gas-phase reaction BH2(NEt2) → BH3 + EtN=CHMe by transition-state theory on PBE0-D3(BJ) (remark: not checked against measurements; the saddle lies below the separated products) => decadic logarithm of k∞ in s⁻¹ at a temperature of 200 °C -9.0, decadic logarithm of k∞ in s⁻¹ at a temperature of 300 °C -5.0, decadic logarithm of k∞ in s⁻¹ at a temperature of 400 °C -2.2
Be/O co-doped GaN (2.08% Be on metal sites, 2.08% O on anion sites) constrained to the flat-layered hexagonal geometry, cell and ions relaxed to zero stress, single Ga<sub>47</sub>BeN<sub>47</sub>O SQS cell by HSE06 on r²SCAN+rVV10 geometries (remark: not checked against measurements) => total energy difference with respect to the wurtzite phase 477.4 meV per formula unit
InGaZnO<sub>4</sub> (P2/m), complex formed by an O vacancy and Sn at the In position, ordered cation arrangement, In site coordinated by 6 O (mean bond 2.19 Å), O site coordinated by 1 Ga + 3 In (mean bond 2.15 Å), magnetization 0 μB in the +3 charge state and 1 μB in the +2 charge state, metastable geometry in the +2 charge state by HSE06 + one-dimensional multiphonon theory (remark: one charge is never the lowest (negative U); the pair isn't bound at some charges; one vibration describes it poorly; from an extrapolated curve; near or past the s-wave limit, so it only shows fast capture; such values missed their lab check badly, and real capture can be far faster) => direct non-radiative multiphonon capture cross-section for electrons at 300 K, defect initially in charge state +3 4.1e-12 cm², direct non-radiative multiphonon capture cross-section for electrons at 150 K, defect initially in charge state +3 3.9e-12 cm², direct non-radiative multiphonon capture cross-section for electrons at 450 K, defect initially in charge state +3 4e-12 cm², nonradiative electron capture coefficient at 300 K, direct multiphonon emission, for a center initially in charge state +3 9.7e-05 cm³/s, activation energy of the electron capture cross-section near 300 K, charge state +3 0.00 eV
clean MgO(100), etch step *MgF + HF(g) → *MgF-F + H (on 1 O) (HF splitting its H-F bond; once the site has reacted with 1 HF), cell area 1.41 nm² by HSE06-D3(BJ)//r²SCAN+rVV10 (remark: not checked against measurements; other bonds change too; the product isn't quite the equation's) => energy change on forming the product from the separated reactants -0.99 eV
the reaction MoCl2* → MoCl* + Cl* on Mo(110) precovered with 5.3 C per nm², 1.12 nm² cell by RPBE//rev-vdW-DF2 (remark: the surface itself rearranges; the layer rearranges into a higher form than its reference, and a lower one may exist; the layer has a lower arrangement that the search missed) => activation energy of the reverse reaction from the separately adsorbed products 1.07 eV
gas-phase reaction BMe2Et → BHMe2 + C2H4 by transition-state theory on CCSD(T)//ωB97M-V (remark: not checked against measurements) => decadic logarithm of k∞ in s⁻¹ at a temperature of 200 °C -4.6, decadic logarithm of k∞ in s⁻¹ at a temperature of 300 °C -1.6, decadic logarithm of k∞ in s⁻¹ at a temperature of 400 °C 0.5
amorphous Ta<sub>2</sub>O<sub>5</sub> film surface with an areal OH density of 4.7/nm², reaction C4H9S* + H2O → BuSH + OH* at a full inhibitor layer of butanethiol (bound by BuSH + OH* → C4H9S* + H2O; 3.1 per nm²), A = 1.27 nm², P = 10 Pa by transition-state theory on optB88-vdW//r²SCAN+rVV10 (remark: r2SCAN+rVV10 missed its lab check on layers' densities and losses; one patch of a glass that a learned potential made; the slab has a lower form) => Arrhenius activation energy for reaction from the adsorbed state (250 °C) 0.45 eV, decadic logarithm of the rate coefficient in s⁻¹ for reaction out of the adsorbed state at 250 °C 8.6, log10 of the rate constant of the reverse reaction in s⁻¹ at 250 °C 8.5, −k<sub>B</sub> d ln k<sub>des</sub>/d(1/T) of the gaseous product at 250 °C 0.85 eV, decadic logarithm of the rate constant for release of the gaseous product from the surface in s⁻¹ at 250 °C 10.0, log10 of the reaction probability per surface collision at 250 °C -1.0
reaction Ta((CH3)3CN)(N(CH3)2)(NH2)* → Ta((CH3)3CN)(N(CH3)2)(NH)* + H* on N-terminated ε-TaN(10-11) by harmonic transition-state theory on RPBE//rev-vdW-DF2 => log10 of the forward rate constant in s⁻¹ at 200 °C 6.3, log10 of the forward rate constant in s⁻¹ at 300 °C 7.5, log10 of the forward rate constant in s⁻¹ at 400 °C 8.4, log10 of the reverse rate coefficient in s⁻¹ per surface site at 300 °C, for unit coverages of the reacting species -4.3
elementary step CH<sub>2</sub>C(O)CHNCH* + O* → CH<sub>2</sub>C(O)CHNC* + OH* on Cu(111) by harmonic transition-state theory on optB88-vdW//rev-vdW-DF2 (remark: the same calculation in rev-vdW-DF2 missed its lab check on barriers) => log10 of the forward reaction rate per site in s⁻¹ at unit coverages and 200 °C 10.6, log10 of the forward reaction rate per site in s⁻¹ at unit coverages and 300 °C 11.0, log10 of the forward reaction rate per site in s⁻¹ at unit coverages and 400 °C 11.3, log10 of the reverse rate coefficient in s⁻¹ per surface site at 300 °C, for unit coverages of the reacting species 7.0
gaseous FeBr, name: iron monobromide by ωB97M-V//ωB97X-D3(BJ) (remark: not checked against measurements) => VDE of the anion 1.87 eV
calcium-doped wurtzite ZnO (41.7% of cation sites), cell and ions relaxed to zero stress, single Zn<sub>28</sub>Ca<sub>20</sub>O<sub>48</sub> SQS cell by r²SCAN+rVV10 => cell volume per cation 27.07 Å^3, c/a ratio 1.443, mean wurtzite u value 0.4183
fluorinated ZrO<sub>2</sub>(-111) (monoclinic, rearranged, with F) following O → 2 F substitution at 4.5 sites/nm², 1.33 nm² supercell by r²SCAN+rVV10 (remark: a rebuilt layer, which a real surface needn't reach; from a provisional projection) => ICOHP_avg(F–Zr) for introduced F bound to 3 Zr (the highest of them more than 0.6 Å above that F) -2.37 eV, average ICOBI-derived bond order between added F and its bonded Zr neighbors (3 in all, at least one more than 0.6 Å above it) 0.25
zinc-blende CdS, Ge at the Cd position, chemical potentials referenced to the elemental phases by hybrid DFT (HSE06) (remark: not checked against measurements) => formation energy with the Fermi level at midgap 1.11 eV, thermodynamically stable charge state at E<sub>F</sub> = E<sub>VBM</sub> + E<sub>g</sub>/2 2 e, energy of formation for net charge +2 with the electron chemical potential at the VBM -1.00 eV, energy of formation for net charge 0 with the electron chemical potential at the VBM 2.00 eV
gaseous Rh(CO)(CNMe), name: carbonyl(methyl isocyanide)rhodium by CCSD(T)//ωB97X-D3(BJ) (remark: not checked against measurements; a ground state's spin is unsure) => AIE 6.87 eV
2-atom Ag cluster on bare NiSi(010), in the setting Pnma, whose b is the shortest axis, lowest-energy isomer located, incl. any surface reaction by r²SCAN+rVV10 (remark: this method missed its lab check; may include a change of the surface itself; it reacts with the surface, and a lower structure may well be missing; the thin slab distorts; the surface is metastable, as it has a lower form) => binding energy per atom relative to isolated adatoms (positive = bound) 0.03 eV, formation energy per metal atom (reference: bulk metal) 0.02 eV, cluster binding energy per atom with respect to atoms in vacuum (> 0 if bound) 3.15 eV
clean Ru(0001), inhibitor layer of C6H6 (bound by C6H6 → C6H6*), 1.57 nm² slab cell, inhibitor loading 0.6 molecules/nm² by r²SCAN+rVV10 => van der Waals surface coverage 0.22, diameter of the widest gap between adsorbed molecules 8.2 Å, ⟨z<sub>top</sub>⟩ of the adsorbed molecules relative to the surface 2.6 Å
a single O adatom on bare tetragonal W2N(001), of the β-Mo2N type by transition-state theory on r²SCAN+rVV10 with rev-vdW-DF2's prefactor (remark: this method missed its lab check on barriers; the slab's magnetism may be an artefact; the surface is metastable, as it has a lower form) => Γ<sub>hop</sub> per path in the second easiest direction at 25 °C 4.4 s⁻¹, Γ<sub>hop</sub> per path in the second easiest direction at 100 °C 1100 s⁻¹, Γ<sub>hop</sub> per path in the second easiest direction at 250 °C 650000 s⁻¹, Γ<sub>hop</sub> per path in the second easiest direction at 400 °C 2.2e+07 s⁻¹
amorphous Al<sub>2</sub>O<sub>3</sub> film surface with an areal OH density of 7.2/nm², full inhibitor layer of HCOOH (bound by HCOOH + OH* → CHO2* + H2O), 1.11 nm² slab cell, inhibitor loading 4.5 molecules/nm² by r²SCAN+rVV10 (remark: one patch of a glass that a learned potential made; sensitive to the site; the slab has a lower form) => energy of the highest occupied electronic state of the slab with respect to the vacuum level -6.69 eV, E<sub>CBM</sub> − E<sub>vac</sub> of the slab -2.08 eV
1.85 at.% Te-substituted Ge (Fd-3m, impurity density 8.1×10²⁰ cm⁻³), neutral dopants on a regular lattice, r2SCAN cell of the dopant-free crystal, SOC off, L valley used for the CBM by DFT (r2SCAN) (remark: not checked against measurements) => E(lowest split CBM level, doped) − E<sub>CBM</sub>(undoped) -0.172 eV, unfolded spectral weight of the lowest component of the split conduction band minimum 87 %, ΔE<sub>C</sub> on doping, 2nd-lowest sublevel of the split edge 0.383 eV, fraction of conduction-band-edge spectral weight in the second lowest of the split levels 12 %
SrTiO<sub>3</sub> (perovskite, 4 f.u. cell, 1 Ba in place of Sr), unstressed by DFT-PBEsol (remark: not checked against measurements; a lower form of the perovskite cell exists) => total energy minus the combined energy of 0.75 SrTiO<sub>3</sub> and 0.25 BaTiO<sub>3</sub>, each in the perovskite structure 20.2 meV per formula unit
amorphous TiO<sub>2</sub> film surface with an areal OH density of 4.1/nm², reaction [C4H9S]* + MoO2Cl2 → Cl* + [C4H9S]MoO2Cl at a full inhibitor layer of butanethiol (bound by BuSH + OH* → C4H9S* + H2O; 2.7 per nm²), surface cell area 1.46 nm² by ωB97M-V//r²SCAN+rVV10 (remark: not checked against measurements; one patch of a glass that a learned potential made) => ΔE, separated reactants → separated products 0.24 eV
the aqueous equilibrium [Mn(H2O)6]³⁺ + F⁻ ⇌ [MnF(H2O)5]²⁺ + H2O by r²SCAN-D4/SMD//B3LYP-D4 with 12 explicit outer waters (remark: the same calculation in ωB97M-V/SMD missed its lab check; the method's mean absolute error on like measurements is 1.9 log units) => log10 of the stability constant at 25 °C 4.9
aqueous cleavage of the Si-O bond of SiF2-O in the ring SiF2O(SiH2O)3 (a cluster model of SiO2) by water, alternative associative route rather than the lowest found, in neat water with 3 additional explicit waters by PBE0-D3(BJ)/SMD//B3LYP-D4 (remark: this method missed its lab check) => maximum Gibbs energy rise from the reactants or any minimum to a later transition state at 25 °C 47.5 kJ/mol
one N atom replacing one O atom in a-In<sub>2</sub>O<sub>3</sub>, O site originally coordinated by three In at 2.04, 2.05 and 2.10 Å, Fermi level at the CBM, relative to ½N<sub>2</sub> and ½O<sub>2</sub> by hybrid DFT (HSE06) (remark: a learned potential made the glass; not checked against measurements, and a related check on crystals missed; one site in one model; may include the glass's own relaxation) => formation energy in charge state +1 4.34 eV, formation energy in charge state -1 4.17 eV
gaseous HfPhCl3⁻, doublet, anion of: trichloro(phenyl)hafnium by ωB97X-D3(BJ) => Hirshfeld spin population per Cl atom 0.04
reaction Sc(N(CH3)2)* → Sc(CH3NCH2)* + H* on Al/Sc-terminated Al3Sc(111) by rev-vdW-DF2 => C-H separation at the saddle point for the dissociating bond 1.86 Å, abs(ν<sub>imag</sub>) at the TS, rigid slab 175 cm⁻¹, net adsorbate charge at the transition state from Bader analysis -0.03 e, ZPE difference between transition state and initial state -0.16 eV
Ni substituting for Al at the Σ3 (112)[1-10] symmetric tilt grain boundary in NiAl with the CsCl structure, areal concentration: one antisite defect in every 0.80 nm² by RPBE (remark: not checked against measurements) => change in interfacial cohesion per antisite atom from the Rice-Wang thermodynamic model (negative = embrittling), antisite atom relaxed to its most stable site on either fracture surface 0.34 eV
Ca-doped 180° (010) domain wall (Ca on the Hf site) in the polar orthorhombic Pca2_1 phase of Hf<sub>0.5</sub>Zr<sub>0.5</sub>O<sub>2</sub>, X<sub>2</sub>^- mode changes sign across the DW, polar layers unshifted (locally Pbca), [001] layered cation ordering, q = -2, site (0, 0, 0) in the nonpolar reference cell, 1 defect/53 Å² of DW, DW motion by O shifts across the cation plane by r²SCAN+rVV10 (remark: not checked against measurements; uncorrected for its images' field, which can attract the wall) => energy barrier for the DW to step through the point defect, easy direction of motion 0.848 eV, harder-direction activation barrier for a domain-wall step across the defect 0.907 eV, E<sub>a</sub> for domain-wall motion past the defect (overall, easy direction) 0.849 eV, overall DW propagation barrier across the defect site (harder direction) 0.915 eV
β-Si<sub>3</sub>N<sub>4</sub>(0001) with OH and NH coverages of 6.0 and 6.0 nm⁻², etch step (*N)2(*NH)SiF + H2O(g) → (*N)(*NH)SiF(OH) + *NH (H2O breaking the Si-N back bond (to *N)), cell area 1.50 nm² by RPBE//r²SCAN+rVV10 (remark: r2SCAN+rVV10 missed its lab check on barriers; a higher saddle may lie on the way; the saddle covers only a later part of the step; the saddle covers only part of the step; the saddle may be that of another motion; the surface is metastable, as it has a lower form) => reverse barrier height 0.50 eV
reaction of Y(OH)<sub>2</sub>(H<sub>2</sub>O)–OY(OH)<sub>2</sub>(H<sub>2</sub>O) (model compound for Y<sub>2</sub>O<sub>3</sub>) with HF and the H<sub>3</sub>O⁺ ion that cleaves the Y–O linkage in water, 3 additional explicit water molecules, 1 M preassociated etchant, incoming ligand binds to the metal first by ωB97M-V/C-PCM//B3LYP-D4 (remark: this method missed its lab check; rough, as its top isn't a saddle; the metal has fewer neighbors than in many solids, so may react far more easily than its film; the metal may hold too few waters; ωB97M-V's barriers on metals are below measured ones; forms with a further bridge, which can be much lower, were left out) => maximum Gibbs energy rise from the reactants or any minimum to a later transition state at 25 °C 68.0 kJ/mol, log₁₀(k<sub>TST</sub>/s⁻¹) per bond (25 °C, [preassociated etchant] = 1 M) 0.9
gaseous GeH2(vinyl), name: dihydrido(vinyl)germanium by ωB97M-V//ωB97X-D3(BJ) => weight of Ge-centered 4p orbitals in the relaxed anion's excess-electron orbital 63 %, weight of Ge-centered 4s orbitals in the relaxed anion's excess-electron orbital 17 %, weight of C-centered 2p orbitals in the relaxed anion's excess-electron orbital 9 %, weight of H-centered 1s orbitals in the relaxed anion's excess-electron orbital 8 %, root-mean-square (RMS) radius of the orbital occupied by the extra electron in the geometry-optimized anion 1.9 Å
the gas-phase dissociation GaF2Br → GaFBr + F by ωB97M-V//ωB97X-D3(BJ) (remark: not checked against measurements) => 0 K bond dissociation energy 5.08 eV